1. an interstitial H2 molecule in amorphous In-Ga oxide (In:Ga = 1:5), mean over sites beside voids, Fermi level at the conduction band minimum, against H2 gas: HISS (remark: a learned potential made the glass; not checked against measurements) E_form (molecular H₂, charge 0) 0.21 eV
2. Al(iPr-amd) adsorbed on Cu(111), iPr-amd: N,N'-diisopropylacetamidinate: rev-vdW-DF2 (remark: this method missed its lab check) energy of formation from Al(s), CH₄(g), NH₃(g) and H₂(g) 4.45 eV
3. NHN/Rh(111): RPBE//rev-vdW-DF2 (remark: the same calculation in rev-vdW-DF2 missed its lab check) formation energy ΔEf with respect to gaseous NH₃ and H₂ 2.27 eV
4. SiBr₂CH₃* on Si-terminated HfSi(210) (cell axes b < c < a): RPBE//rev-vdW-DF2 (remark: the same calculation in rev-vdW-DF2 missed its lab check) energy of formation from CH₄(g), SiH₄(g), HBr(g) and H₂(g) -1.99 eV
5. a-Ga-Zn-O (Ga:Zn = 5:1) containing an O_i defect, at a site where it rests at charge 0 as a peroxide ion, with O bonded to Ga at 1.90 Å, and O bonded to Ga at 1.92 Å, Ga at 2.01 Å, Fermi level at the conduction band minimum, against ½O2: DFT (r2SCAN) (remark: a learned potential made the glass; not checked against measurements, and a related check on crystals missed; a single hole may be bound too weakly; one site in one model) charged-state formation energy (q = -1) -0.24 eV
6. near-interface O vacancy in Al₂O₃/Al₀.₂₅Ga₀.₇₅N(0001), 3.0 Å into the amorphous Al2O3 from interface 1, the Ga face, (0001), of Al0.25Ga0.75N against Al2O3, at a site bonded to 4 Al, Fermi level at the VBM of Al0.25Ga0.75N, against O2 molecules: DFT (r2SCAN) (remark: one site in one model; a lower structure may be missing; not checked against measurements) ΔHf (q = +2) 1.50 eV
7. oxygen interstitial defect in amorphous In-Ga-Zn oxide of metal composition In:Ga:Zn = 4:2:3, at a site where it rests at charge 0 as a peroxide ion, with O bonded to In at 2.11 Å, In at 2.29 Å, and O bonded to In at 2.17 Å, In at 2.21 Å, Fermi level at the conduction band minimum, against ½O2: HSE06 (relaxed in HSE06) (remark: a learned potential made the glass; not checked against measurements, and a related check on crystals missed; one site in one model) charged-state formation energy (q = 0) 1.00 eV, charged-state formation energy (q = -1) 0.68 eV, charged-state formation energy (q = -2) -0.17 eV
8. Ir(CH3C(O)CC(CH3)O)(acac)2 adsorbed on Ir(111), acac: acetylacetonate: r2SCAN+rVV10//rev-vdW-DF2 (remark: the same calculation in rev-vdW-DF2 missed its lab check) energy of formation from Ir(s), CH₄(g), H₂O(g) and H₂(g) 15.75 eV